{"formula": "amorphous 4:1:1 indium-gallium-zinc oxide", "case": "In atom (with a share of the trapped electrons; neighbours O at 2.14, 2.24, 2.27 and 2.31 Å; nearest metal Zn at 2.80 Å; 2.67 Å from the defect) at interstitial H (charge -1; as a hydroxyl; nearest metals In at 2.3 Å, Zn at 2.4 Å, In at 2.5 Å, Zn at 2.5 Å and In at 2.7 Å)", "xc": "HSE06 ΔSCF on r²SCAN geometries", "remark": "not checked against measurements; a learned potential made the glass; it may ionize in a larger cell; metals trap two of the electrons, and in HSE06 such forms are almost never as stable as charge +1; without the cell's charged background, about 0.2 eV higher per unit of positive charge", "core-level In 3d binding-energy shift (relative to its element's mean in the defect-free film) [eV]": -0.80}
{"formula": "low-density amorphous InGaZnO4 (5.24 g/cm³)", "case": "In atom (with a share of the trapped electrons; neighbours O at 2.13, 2.22 and 2.32 Å; nearest metal Zn at 2.65 Å; 1.7 Å from the defect) at an O vacancy (charge 0; the missing O was bonded to 1 In and 2 Zn; nearest metals In at 1.7 Å, Zn at 1.7 Å, Zn at 2.9 Å, Ga at 3.1 Å and Ga at 3.3 Å)", "xc": "r²SCAN ΔSCF", "remark": "not checked against measurements; a learned potential made the glass", "core-level In 3d binding-energy shift (relative to its element's mean in the defect-free film) [eV]": -0.19}
{"formula": "amorphous In2O3", "case": "In atom (neighbours O at 2.13, 2.14, 2.15, 2.17, 2.28 and 2.30 Å; nearest metal In at 3.13 Å), defect-free, quenched sample 1", "xc": "r²SCAN ΔSCF", "remark": "not checked against measurements; a learned potential made the glass", "core-level In 3d binding-energy shift (relative to its element's mean in the defect-free film) [eV]": -0.18}
{"formula": "amorphous 5:1:6 indium-gallium-zinc oxide", "case": "In atom (with a share of the trapped electrons; neighbours O at 2.18, 2.25 and 2.27 Å; nearest metal Zn at 2.56 Å; 3.16 Å from the defect) at an O vacancy holding one H (charge -1; as H on metal; the missing O was bonded to 2 In and 2 Zn; nearest metals Zn at 1.9 Å, In at 2.1 Å, In at 2.1 Å, Zn at 2.5 Å and In at 3.2 Å)", "xc": "LAK ΔSCF on r²SCAN geometries", "remark": "not checked against measurements; a learned potential made the glass; it may ionize in a larger cell; metals trap two of the electrons, and in HSE06 such forms are almost never as stable as charge +1; without the cell's charged background, about 0.2 eV higher per unit of positive charge", "core-level In 3d binding-energy shift (relative to its element's mean in the defect-free film) [eV]": -0.40}
{"formula": "amorphous In-Ga-Zn oxide (In:Ga:Zn = 2:1:1)", "case": "In atom (neighbours O at 2.10, 2.11, 2.16, 2.17 and 2.22 Å; nearest metal In at 3.15 Å; 2.14 Å from the defect) at an O vacancy (charge +2; the missing O was bonded to 4 In; nearest metals In at 2.1 Å, In at 2.5 Å, In at 2.6 Å, In at 2.7 Å and Zn at 3.6 Å)", "xc": "LAK ΔSCF on r²SCAN geometries", "remark": "not checked against measurements; a learned potential made the glass; without the cell's charged background, about 0.2 eV higher per unit of positive charge", "core-level In 3d binding-energy shift (relative to its element's mean in the defect-free film) [eV]": 0.51}
{"formula": "a-InGaO (In:Ga = 1:1)", "case": "In atom (neighbours O at 2.09, 2.14, 2.22, 2.22, 2.26 and 2.27 Å; nearest metal In at 3.26 Å), defect-free quenched configuration #3", "xc": "LAK ΔSCF on r²SCAN geometries", "remark": "not checked against measurements; a learned potential made the glass", "core-level In 3d binding-energy shift (relative to its element's mean in the defect-free film) [eV]": -0.21}
{"formula": "a-InZnO (In:Zn = 1:1)", "case": "In atom (neighbours O at 2.11, 2.16, 2.26, 2.30 and 2.38 Å; H at 1.86 Å; nearest metal Zn at 3.18 Å; 1.86 Å from the defect) at an O vacancy holding one H (charge +1; as H on metal; the missing O was bonded to 4 In; nearest metals In at 2.1 Å, In at 2.2 Å, In at 2.8 Å, Zn at 3.2 Å and In at 3.2 Å)", "xc": "HSE06 ΔSCF on r²SCAN geometries", "remark": "not checked against measurements; a learned potential made the glass; includes a lasting rearrangement of the glass; without the cell's charged background, about 0.2 eV higher per unit of positive charge", "core-level In 3d binding-energy shift (relative to its element's mean in the defect-free film) [eV]": -0.16}
{"formula": "amorphous HfO2/amorphous In2O3 heterostructure", "case": "In atom (bonded to 4 O at 2.07 to 2.42 Å and 1 N at 2.10 Å; bonded to the added N; 2.3 Å into the amorphous In2O3 from the interface) at an O vacancy with added NH (charge 0; 1.0 Å into the amorphous In2O3 from the interface) in a stack", "xc": "PBEsol ΔSCF on HSE06 geometries", "remark": "atoms' shifts narrowly missed their lab check; one small model of the interface", "core-level In 3d binding-energy shift (relative to the same atom without the defect) [eV]": -0.12, "initial-state part of the In 3d shift (relative to the same atom without the defect) [eV]": -0.06, "final-state (screening) part of the In 3d shift (relative to the same atom without the defect) [eV]": -0.06}
{"formula": "amorphous 3:1:2 indium-gallium-zinc oxide", "case": "In atom (with a share of the trapped electrons; neighbours O at 2.06, 2.15 and 2.16 Å; nearest metal In at 2.87 Å; 1.28 Å from the defect) at an O vacancy holding one H (charge -1; as H on metal; the missing O was bonded to 2 In and 2 Zn; nearest metals In at 1.3 Å, In at 1.7 Å, In at 2.8 Å, Zn at 3.8 Å and Ga at 3.8 Å)", "xc": "r²SCAN ΔSCF", "remark": "not checked against measurements; a learned potential made the glass; metals trap two of the electrons, and in HSE06 such forms are almost never as stable as charge +1; without the cell's charged background, about 0.2 eV higher per unit of positive charge", "core-level In 3d binding-energy shift (relative to its element's mean in the defect-free film) [eV]": -0.51}